Calculated properties

F6 Fe1 Rh1 in R-3, #148; DFT-PBEsol; me*: 1.44 m₀
Al2Ga2TeSe2S in Pm; mTASK (remark: doubtful); me*: 0.44 m₀
C5 Si4 Ti1 in Imm2, #44; DFT-PBEsol; me*: 0.38 m₀
Ag2 Ca1 Se2 in P-3m1, #164; revTPSS; me*: 0.11 m₀
H4 K1 N1 S4 W1 in I-4, #82; DFT (LDA); me*: 0.89 m₀
Al1 Mg2 Nb1 O6 in Fm-3m, #225; HLE17; me*: 0.39 m₀
Cs2 Lu1 S4 Sc1 in P-3m1, #164; DFT-PBEsol; me*: 0.54 m₀
Be1 K3 P2 Rb1 in R3m, #160; r2SCAN+D3(BJ)-ATM; me*: 0.33 m₀
Cl1 Fe1 Na1 O6 in P312, #149; LDA+U (remark: doubtful); me*: 2.84 m₀
Cd3 Ge1 I8 in R-3m, #166; r2SCAN+rVV10; me*: 0.42 m₀
Al4 As1 P1 Sb2 in Pmm2, #25; DFT-PBEsol (remark: doubtful); me*: 0.31 m₀
Li1 O1 Se1 Y1 in R3m, #160; r2SCAN+D3(BJ); me*: 0.52 m₀